DFT results

Within HSE06+D3(BJ), Te2Se (space group P6_3mc) (started as Cmc21) (remark: doubtful: it includes the strain energy of another functional's geometry) is found to have an energy relative to the P63mc structure of -0.04 meV/atom. HfCuSn (space group P-62m) was studied in OFR2 (remark: doubtful: it includes the strain energy of another functional's geometry), where its energy relative to the P63mc structure equals 59.27 meV/atom. Within DFT (LDA), NaCl-type ZnS (remark: doubtful: it includes the strain energy of another functional's geometry) is found to have an energy relative to the P63mc structure of 288.9 meV/atom. Within RPA@r2SCAN, SiC (space group P3m1) is found to have an energy relative to the P63mc structure of 1.21 meV/atom. Within MACE-MPA-0 (machine-learned potential), WN (space group P6_3mc) (started as wurtzite) (remark: doubtful) is found to have an energy relative to the P63mc structure of 56.17 meV/atom.